[r2SCAN] amorphous In2O3 (a-In2O3), O atom (bonded to 4 In at 2.12 to 2.35 Å), defect-free, quenched sample 6 (remark: such values missed their lab check; a learned potential made the glass; the sign means little, as η is near 1): ¹⁷O C_Q = -1.50 MHz, ηQ = 0.93
[r2SCAN] amorphous indium-zinc oxide (1:1 In:Zn), O atom (neighbours Zn at 1.92 Å (which has 4 O), Zn at 2.07 Å (4 O), In at 2.11 Å (5 O), In at 2.43 Å (5 O); 2.37 Å from the defect) at interstitial H (charge -1; as H on metal; nearest metals In at 1.8 Å, In at 1.9 Å, Zn at 2.9 Å, Zn at 3.0 Å and Zn at 3.2 Å) (remark: such values missed their lab check; a learned potential made the glass; usually not the lowest form at this charge): ¹⁷O C_Q = 5.02 MHz, ηQ = 0.70
[r2SCAN] non-crystalline In–Ga–Zn oxide with [In]:[Ga]:[Zn] = 5:1:6, O atom (bonded to 1 Ga and 2 Zn at 1.84 to 2.03 Å), defect-free, quenched sample 7 (remark: such values missed their lab check; a learned potential made the glass): ¹⁷O C_Q = 2.45 MHz, ηQ = 0.52
[LAK on r²SCAN geometries] non-crystalline In–Ga–Zn oxide with [In]:[Ga]:[Zn] = 1:1:2, O atom (bonded to 1 In, 1 Ga and 2 Zn; 3.85 Å from the defect) at an O vacancy with one H 3.4 Å away (charge -1; as H on metal; the missing O was bonded to 1 Ga and 3 Zn; the metals nearest to the vacant site are Zn at 1.5 Å, Ga at 1.6 Å, Zn at 2.8 Å, Zn at 3.3 Å and Zn at 3.4 Å) (remark: such values missed their lab check; a learned potential made the glass; metals trap two of the electrons, and in HSE06 such forms are almost never as stable as charge +1): ¹⁷O C_Q = -3.19 MHz
[HSE06 on r²SCAN geometries] amorphous gallium-zinc oxide (2:1 Ga:Zn), O atom (neighbours Ga at 1.86 Å (which has 4 O), Ga at 1.87 Å (4 O), Zn at 1.98 Å (4 O); 2.4 Å from the defect) at an O vacancy (charge +2; the missing O was bonded to 2 Ga and 1 Zn; nearest metals Zn at 1.7 Å, Ga at 2.2 Å, Ga at 2.6 Å, Ga at 3.1 Å and Zn at 3.1 Å) (remark: such values missed their lab check; a learned potential made the glass; includes a lasting rearrangement of the glass): ¹⁷O C_Q = 5.84 MHz, ηQ = 0.61
[r2SCAN] non-crystalline In–Ga–Zn oxide with [In]:[Ga]:[Zn] = 2:1:2, O atom (bonded to 3 In and 1 Ga at 1.86 to 2.35 Å), defect-free, quenched sample 5 (remark: such values missed their lab check; a learned potential made the glass; the sign means little, as η is near 1): ¹⁷O C_Q = -2.18 MHz, ηQ = 0.95
[LAK on r²SCAN geometries] amorphous In-Ga-Zn oxide (In:Ga:Zn = 4:1:1), O atom (bonded to 2 In, 1 Ga and 1 Zn; 3.07 Å from the defect) at an O vacancy (charge +2; the missing O was bonded to 3 In; nearest metals In at 2.3 Å, In at 2.4 Å, In at 2.8 Å, In at 3.6 Å and In at 3.6 Å) (remark: such values missed their lab check; a learned potential made the glass; includes a lasting rearrangement of the glass): ¹⁷O C_Q = -3.48 MHz
[HSE06 on r²SCAN geometries] amorphous In-Zn oxide (In:Zn = 1:3), O atom (bonded to 3 In and 1 Zn; 3.05 Å from the defect) at an O vacancy (charge +2; the missing O was bonded to 4 Zn; nearest metals Zn at 1.5 Å, Zn at 1.9 Å, Zn at 2.8 Å, Zn at 2.9 Å and Zn at 3.0 Å) (remark: such values missed their lab check; a learned potential made the glass; includes a lasting rearrangement of the glass): ¹⁷O C_Q = 3.28 MHz
[LAK on r²SCAN geometries] non-crystalline In–Ga–Zn oxide with [In]:[Ga]:[Zn] = 1:3:6, O atom (bonded to 2 Ga and 1 Zn; 3.70 Å from the defect) at interstitial H (charge +1; as a hydroxyl; nearest metals Ga at 2.4 Å, Ga at 2.5 Å, Zn at 2.6 Å, Zn at 2.7 Å and Ga at 2.9 Å) (remark: such values missed their lab check; a learned potential made the glass): ¹⁷O C_Q = 4.81 MHz
[HSE06 on r²SCAN geometries] non-crystalline In–Ga–Zn oxide with [In]:[Ga]:[Zn] = 1:3:2, O atom (of a hydroxyl; neighbours Zn at 1.94 Å (which has 5 O), In at 2.13 Å (4 O); H at 0.977 Å; 0.98 Å from the defect) at interstitial H (charge -1; as a hydroxyl; nearest metals Zn at 2.3 Å, Zn at 2.4 Å, Ga at 2.6 Å, In at 2.6 Å and In at 3.0 Å) (remark: such values missed their lab check; a learned potential made the glass; metals trap two of the electrons, and in HSE06 such forms are almost never as stable as charge +1): ¹⁷O C_Q = 6.35 MHz, ηQ = 0.62
[r2SCAN] amorphous Ga2O3 (a-Ga2O3), O atom (bonded to 3 Ga; 2.85 Å from the defect) at an O vacancy (charge 0; the missing O was bonded to 3 Ga; nearest metals Ga at 1.5 Å, Ga at 1.6 Å, Ga at 2.1 Å, Ga at 3.2 Å and Ga at 3.4 Å) (remark: such values missed their lab check; a learned potential made the glass): ¹⁷O C_Q = 5.08 MHz, ηQ = 0.60
[LAK on r²SCAN geometries] non-crystalline In–Ga–Zn oxide with [In]:[Ga]:[Zn] = 1:2:1, O atom (bonded to 1 In, 1 Ga and 1 Zn; 3.14 Å from the defect) at interstitial H (charge -1; as H on metal; nearest metals Ga at 1.6 Å, Zn at 2.2 Å, Zn at 2.6 Å, Ga at 3.1 Å and Ga at 3.2 Å) (remark: such values missed their lab check; a learned potential made the glass; usually not the lowest form at this charge; includes a lasting rearrangement of the glass): ¹⁷O C_Q = 5.13 MHz
[r2SCAN] amorphous In-Zn oxide (In:Zn = 5:1), O atom (bonded to 3 In and 1 Zn; 2.56 Å from the defect) at an O vacancy (charge +2; the missing O was bonded to 2 In and 1 Zn; nearest metals Zn at 2.1 Å, In at 2.5 Å, In at 2.5 Å, Zn at 2.6 Å and In at 3.4 Å) (remark: such values missed their lab check; a learned potential made the glass; the sign means little, as η is near 1): ¹⁷O C_Q = 1.20 MHz, ηQ = 0.94
[LAK on r²SCAN geometries] amorphous indium-zinc oxide (1:2 In:Zn), O atom (bonded to 2 In and 2 Zn; 2.70 Å from the defect) at an O vacancy holding one H (charge -1; as H on metal; the missing O was bonded to 2 In and 2 Zn; nearest metals Zn at 1.9 Å, In at 1.9 Å, Zn at 2.4 Å, In at 2.6 Å and Zn at 3.0 Å) (remark: such values missed their lab check; a learned potential made the glass; it may ionize in a larger cell; metals trap two of the electrons, and in HSE06 such forms are almost never as stable as charge +1): ¹⁷O C_Q = -0.96 MHz
[r2SCAN] amorphous Ga-Zn oxide (Ga:Zn = 5:1), O atom (bonded to 1 Ga and 2 Zn; 3.44 Å from the defect) at interstitial H (charge -1; as H on metal; nearest metals Ga at 1.7 Å, Ga at 1.8 Å, Ga at 2.8 Å, Ga at 3.0 Å and Ga at 3.6 Å) (remark: such values missed their lab check; a learned potential made the glass; usually not the lowest form at this charge; includes a lasting rearrangement of the glass): ¹⁷O C_Q = 4.70 MHz, ηQ = 0.65
[HSE06 on r²SCAN geometries] non-crystalline In–Ga–Zn oxide with [In]:[Ga]:[Zn] = 3:1:1, O atom (bonded to 1 In and 2 Ga at 1.84 to 2.13 Å), defect-free, quenched sample 6 (remark: such values missed their lab check; a learned potential made the glass): ¹⁷O C_Q = 5.77 MHz
[r2SCAN] non-crystalline In–Ga–Zn oxide with [In]:[Ga]:[Zn] = 3:2:1, O atom (bonded to 3 In and 1 Ga at 2.07 to 2.27 Å), defect-free, quenched sample 7 (remark: such values missed their lab check; a learned potential made the glass): ¹⁷O C_Q = 2.70 MHz, ηQ = 0.55
[LAK on r²SCAN geometries] amorphous gallium-zinc oxide (1:2 Ga:Zn), O atom (neighbours Zn at 1.89 Å (which has 4 O), Zn at 1.91 Å (4 O), Zn at 2.00 Å (3 O), Zn at 2.04 Å (4 O); 3.69 Å from the defect) at an O vacancy holding one H (charge -1; as H on metal; the missing O was bonded to 1 Ga and 3 Zn; nearest metals Ga at 1.8 Å, Zn at 2.1 Å, Zn at 2.2 Å, Zn at 2.8 Å and Zn at 3.2 Å) (remark: such values missed their lab check; a learned potential made the glass; metals trap two of the electrons, and in HSE06 such forms are almost never as stable as charge +1; the sign means little, as η is near 1): ¹⁷O C_Q = -1.94 MHz, ηQ = 0.88
[HSE06 on r²SCAN geometries] amorphous indium-gallium oxide (2:1 In:Ga), O atom (bonded to 3 In and 1 Ga; 3.71 Å from the defect) at interstitial H (charge -1; as a hydroxyl; nearest metals In at 2.8 Å, In at 2.8 Å, In at 3.0 Å, In at 3.0 Å and In at 3.2 Å) (remark: such values missed their lab check; a learned potential made the glass; metals trap two of the electrons, and in HSE06 such forms are almost never as stable as charge +1; includes a lasting rearrangement of the glass): ¹⁷O C_Q = 1.52 MHz
[LAK on r²SCAN geometries] non-crystalline In–Ga–Zn oxide with [In]:[Ga]:[Zn] = 1:4:1, O atom (bonded to 2 Ga and 1 Zn; 3.12 Å from the defect) at an O vacancy (charge +2; the missing O was bonded to 1 Ga and 2 Zn; nearest metals Ga at 2.2 Å, Zn at 2.4 Å, Zn at 2.6 Å, Ga at 3.2 Å and Ga at 3.5 Å) (remark: such values missed their lab check; a learned potential made the glass; includes a lasting rearrangement of the glass): ¹⁷O C_Q = 6.27 MHz
[r2SCAN] amorphous In-Ga oxide (In:Ga = 1:1), O atom (bonded to 2 In and 2 Ga; 2.84 Å from the defect) at an O vacancy (charge 0; the missing O was bonded to 1 In and 2 Ga; nearest metals In at 1.5 Å, Ga at 1.8 Å, Ga at 2.5 Å, Ga at 3.0 Å and Ga at 3.6 Å) (remark: such values missed their lab check; a learned potential made the glass): ¹⁷O C_Q = 2.60 MHz, ηQ = 0.36
[LAK on r²SCAN geometries] non-crystalline In–Ga–Zn oxide with [In]:[Ga]:[Zn] = 2:3:1, O atom (bonded to 2 Ga and 1 Zn; 2.89 Å from the defect) at an O vacancy (charge 0; the missing O was bonded to 2 Ga and 1 Zn; nearest metals Ga at 1.6 Å, Ga at 1.7 Å, Zn at 2.7 Å, Ga at 3.4 Å and Zn at 3.5 Å) (remark: such values missed their lab check; a learned potential made the glass): ¹⁷O C_Q = 5.58 MHz
[LAK on r²SCAN geometries] amorphous In-Zn oxide (In:Zn = 2:1), O atom (bonded to 3 In and 1 Zn; 2.68 Å from the defect) (the lower in coupling of 2 such) at an O vacancy holding two H (charge 0; as two H on metals; the missing O was bonded to 4 In; nearest metals In at 1.9 Å, In at 2.1 Å, In at 2.4 Å, In at 2.6 Å and In at 3.4 Å) (remark: such values missed their lab check; a learned potential made the glass; the sign means little, as η is near 1): ¹⁷O C_Q = -2.51 MHz
[LAK on r²SCAN geometries] amorphous indium-gallium oxide (1:2 In:Ga), O atom (bonded to 2 In and 1 Ga; 3.69 Å from the defect) at interstitial H (charge -1; as a hydroxyl; nearest metals Ga at 2.3 Å, Ga at 2.5 Å, Ga at 2.5 Å, Ga at 2.6 Å and In at 3.0 Å) (remark: such values missed their lab check; a learned potential made the glass; metals trap two of the electrons, and in HSE06 such forms are almost never as stable as charge +1; includes a lasting rearrangement of the glass): ¹⁷O C_Q = 4.66 MHz
[HSE06 on r²SCAN geometries] non-crystalline In–Ga–Zn oxide with [In]:[Ga]:[Zn] = 2:1:3, O atom (bonded to 1 In and 3 Zn; 2.90 Å from the defect) at two interstitial H from a split H2 (charge 0; as one H on metal and a hydroxyl; the metals nearest to either H are Zn at 1.7 Å, Zn at 1.8 Å, Zn at 2.2 Å, In at 2.6 Å and In at 2.8 Å) (remark: such values missed their lab check; a learned potential made the glass): ¹⁷O C_Q = -1.54 MHz
[HSE06 on r²SCAN geometries] amorphous indium-gallium oxide (1:5 In:Ga), O atom (bonded to 3 Ga; 3.61 Å from the defect) at an O vacancy holding one H (charge +1; as H on metal; the missing O was bonded to 1 In and 2 Ga; nearest metals Ga at 2.0 Å, In at 2.1 Å, Ga at 3.0 Å, Ga at 3.1 Å and Ga at 3.6 Å) (remark: such values missed their lab check; a learned potential made the glass): ¹⁷O C_Q = 5.67 MHz
[LAK on r²SCAN geometries] non-crystalline In–Ga–Zn oxide with [In]:[Ga]:[Zn] = 5:1:3, O atom (bonded to 2 In, 1 Ga and 1 Zn; 2.63 Å from the defect) at an O vacancy holding one H (charge -1; as H on metal; the missing O was bonded to 2 In, 1 Ga and 1 Zn; nearest metals Ga at 1.8 Å, In at 2.1 Å, In at 2.2 Å, Zn at 2.2 Å and In at 3.5 Å) (remark: such values missed their lab check; a learned potential made the glass; it may ionize in a larger cell; metals trap two of the electrons, and in HSE06 such forms are almost never as stable as charge +1): ¹⁷O C_Q = -1.53 MHz
[LAK on r²SCAN geometries] non-crystalline In–Ga–Zn oxide with [In]:[Ga]:[Zn] = 10:1:1, O atom (bonded to 4 In; 3.44 Å from the defect) at an O vacancy holding two H (charge +2; as one H on metal and a hydroxyl; the missing O was bonded to 3 In and 1 Ga; nearest metals Ga at 1.8 Å, In at 2.2 Å, In at 2.5 Å, In at 2.8 Å and In at 3.6 Å) (remark: such values missed their lab check; a learned potential made the glass; includes a lasting rearrangement of the glass): ¹⁷O C_Q = -3.04 MHz
[LAK on r²SCAN geometries] amorphous indium-zinc oxide (1:5 In:Zn), O atom (bonded to 1 In and 3 Zn; 3.09 Å from the defect) at interstitial H (charge -1; as a hydroxyl; nearest metals Zn at 2.5 Å, Zn at 2.5 Å, Zn at 2.5 Å, Zn at 2.6 Å and Zn at 3.1 Å) (remark: such values missed their lab check; a learned potential made the glass; it may ionize in a larger cell; metals trap two of the electrons, and in HSE06 such forms are almost never as stable as charge +1): ¹⁷O C_Q = 4.82 MHz
[HSE06 on r²SCAN geometries] amorphous In-Ga-Zn oxide (In:Ga:Zn = 2:1:1), O atom (bonded to 2 In, 1 Ga and 1 Zn; 3.32 Å from the defect) at an O vacancy holding one H (charge -1; as H on metal; the missing O was bonded to 1 In, 1 Ga and 1 Zn; nearest metals Zn at 1.5 Å, Ga at 1.8 Å, In at 2.0 Å, Ga at 2.7 Å and Zn at 3.5 Å) (remark: such values missed their lab check; a learned potential made the glass; the structure isn't a minimum in HSE06; it may ionize in a larger cell; metals trap two of the electrons, and in HSE06 such forms are almost never as stable as charge +1): ¹⁷O C_Q = 2.74 MHz
[HSE06 on r²SCAN geometries] non-crystalline In–Ga–Zn oxide with [In]:[Ga]:[Zn] = 3:1:2, O atom (bonded to 4 In; 3.10 Å from the defect) at an O vacancy with one H 3.3 Å away (charge -1; as H on metal; the missing O was bonded to 3 In and 1 Zn; the metals nearest to the vacant site are In at 1.7 Å, In at 2.1 Å, In at 2.5 Å, In at 2.7 Å and Zn at 3.7 Å) (remark: such values missed their lab check; a learned potential made the glass; it may ionize in a larger cell; metals trap two of the electrons, and in HSE06 such forms are almost never as stable as charge +1): ¹⁷O C_Q = -1.61 MHz
[LAK on r²SCAN geometries] amorphous gallium-zinc oxide (1:1 Ga:Zn), O atom (bonded to 4 Zn; 1.65 Å from the defect) at interstitial H (charge +1; as a hydroxyl; nearest metals Ga at 2.4 Å, Zn at 2.6 Å, Zn at 2.6 Å, Ga at 2.6 Å and Zn at 2.7 Å) (remark: such values missed their lab check; a learned potential made the glass): ¹⁷O C_Q = 2.34 MHz